Task: estimate the r2SCAN with HSE06 band edges result for the point defect Zr_Y in YPS4 [I41/acd, No. 142] (site 8a at 0 0.25 0.38).
Answer: no. of unpaired e⁻ (charge +1) 0.00, no. of unpaired e⁻ (charge 0) 1, no. of unpaired e⁻ (charge -1) 0.00 and no. of unpaired e⁻ (charge -3) 0.00

Task: estimate the r2SCAN meta-GGA result for AgSc(SO4)2(001) surface [C2/m, No. 12] (terminated by half a plane of Ag over O, from the bulk band edges).
Answer: valence band maximum below the vacuum level 6.15 eV

Task: estimate the r2SCAN meta-GGA result for SrMgSi2P4(110) surface [I-4, No. 82] (terminated by P over MgSi, from the bulk band edges).
Answer: valence band maximum below the vacuum level 5.44 eV

Task: estimate the r2SCAN meta-GGA result for SrPtIn(001) surface [Pnma, No. 62] (terminated by In over Pt).
Answer: E_vac − EF 3.61 eV

Task: estimate the r2SCAN+rVV10 result for VF5(001) surface [Pnma, No. 62] (terminated by F over F and 2 F).
Answer: γ_surf 0.10 J m⁻²

Task: estimate the r2SCAN with HSE06 band edges result for N on Al's site in InAlN2 [Pna21] (in equilibrium with the phases into which the crystal would decompose).
Answer: defect formation energy at mid-gap 6.19 eV

Task: estimate the r2SCAN+rVV10 with HSE06 band edges result for the point defect N_Te in Ga2TeS2 [Cc, No. 9] (in the growth that favours it most) (remark: further charges may be stable).
Answer: formation energy (charge +1, Fermi level at VBM) 3.71 eV, formation energy (charge 0, Fermi level at VBM) 2.74 eV and formation energy (charge -1, Fermi level at VBM) 2.88 eV

Task: estimate the r2SCAN meta-GGA result for alpha-MnSe(311) surface [Fm-3m, No. 225] (terminated by half a plane of Se over Mn).
Answer: mean in-plane tensile surface stress 0.7 N/m

Task: estimate the r2SCAN meta-GGA result for LuB2C2(100) surface [P4/mbm, No. 127] (terminated by Lu over B and, on the other side, terminated by B over C).
Answer: average surface energy 2.42 J m⁻² and mean surface stress (fxx + fyy)/2 (tension positive) 0.2 N/m

Task: estimate the r2SCAN+rVV10 result for UHTeBr [R3m].
Answer: U–H nearest-neighbor distance 2.26 Å, H–Br nearest-neighbor distance 2.97 Å and U–Te nearest-neighbor distance 3.06 Å

Q: What does r2SCAN with HSE06 band edges give for the point defect Vac_Sr in SrVO2(SeO3)F [Pbca, No. 61]?
A: The zero-phonon line for electron capture in charge state -1 is 2.70 eV, the reorganisation energy λ for electron capture by a centre of charge -1 is 0.94 eV, the average phonon energy ⟨ħω⟩ for electron trapping at a defect of charge -1 is 65 meV, the lower bound on the Huang–Rhys factor S for electron capture in charge state -1 is 14.6, the classical electron capture barrier for charge state -1 is 0.82 eV and the emission peak energy for radiative electron capture in charge state -1 is 1.76 eV.

Q: What does r2SCAN with HSE06 band edges give for the point defect V_Ca in Ca4TiN4 [P-1, No. 2] (site 2i at 0.26 0.77 0.52)?
A: The charge-state transition level (−2/−1) referenced to the VBM is 0.71 eV and the charge-state transition level (−2/−1) under the CBM is 1.77 eV.

Q: What does r2SCAN+rVV10 with HSE06 band edges give for Re on W's site in WMoSe2S2 [P-6m2] (in the growth that favours it most)?
A: The formation energy (charge +1, Fermi level at VBM) is 0.32 eV, the formation energy (charge 0, Fermi level at VBM) is 1.13 eV and the formation energy (charge -1, Fermi level at VBM) is 2.68 eV.

Q: What does r2SCAN with HSE06 band edges give for the point defect F_O in Li2O2 [C2/m, No. 12] (in equilibrium with the phases into which the crystal would decompose) (remark: further charges may be stable)?
A: The formation energy (charge 0, Fermi level at VBM) is 0.62 eV and the formation energy (charge -1, Fermi level at VBM) is 3.21 eV.

Q: What does r2SCAN meta-GGA give for the point defect V_Ir⁰ in Mg2Ir5GeB2 [P4/mbm, No. 127] (site 8j at 0.07 0.21 0.5, Ir-rich)?
A: The ΔEf without atomic relaxation is 2.08 eV and the change in total magnetic moment is 0.0 μ_B.

Task: estimate the HSE06 hybrid DFT result for the V_O–Al_Hf center in polar orthorhombic HfO2 [Pca21, No. 29].
Answer: metastable charge-state transition level (−2/−1) referenced to the VBM 5.89 eV, metastable charge-state transition level (−2/−1) under the CBM 0.20 eV, metastable charge-state transition level (−3/−2) referenced to the VBM 5.54 eV and metastable charge-state transition level (−3/−2) under the CBM 0.54 eV

Q: What does RPA+ on HSE06's orbitals give for C_i migration in ZrO2 (monoclinic, charge state +4) (remark: this method missed its lab check)?
A: The migration energy along the [0 0 1] direction is 0.80 eV.

Task: estimate the r2SCAN with HSE06 band edges result for the point defect Zr_i in La4Zr3O12 [P1, No. 1].
Answer: no. of unpaired e⁻ (charge -2) 0.00

Q: What does r2SCAN+rVV10 with HSE06 band edges give for the point defect In_i in ScInSe2 [R3m, No. 160] (in the growth that favours it most)?
A: The defect formation energy at mid-gap is 0.18 eV.

Task: estimate the r2SCAN+U result for a random alloy of V0.25Ru0.75O2 [P42/mnm, No. 136].
Answer: mean nearest-neighbor V–O bond distance 1.94 Å and mean nearest-neighbor Ru–O bond distance 1.97 Å

Q: What does r2SCAN meta-GGA give for the (001) surface of CuAlGeS4 [I-4] (ending in Ge over 2 S and, on the other side, ending in 2 S over CuAl)?
A: The average surface energy is 0.73 J m⁻², the height of occupied surface states above the valence-band maximum (VBM) is 0.34 eV, the unoccupied surface-state position below the conduction band edge is 0.58 eV and the mean surface stress (fxx + fyy)/2 (tension positive) is 1.1 N/m.

Q: What does r2SCAN with HSE06 band edges give for the point defect V_S in ordered Cd0.2Zn0.8S [P3m1, No. 156] (site 1b at 1/3 2/3 0.77) (remark: further charges may be stable)?
A: The charge-state transition level (0/+2) referenced to the VBM is 1.44 eV and the charge-state transition level (0/+2) under the CBM is 1.12 eV.

Task: estimate the r2SCAN with HSE06 band edges result for the point defect S_Te in YCuTeS [P21/c, No. 14] (in the growth that favours it most).
Answer: formation energy (charge 0, Fermi level at VBM) 0.44 eV

Task: estimate the r2SCAN meta-GGA result for La diffusion via vacancies in La2O3 (hexagonal, charge state -3) (remark: not checked against measurements).
Answer: single-hop diffusion barrier at the shortest hop distance of 3.77 Å 1.83 eV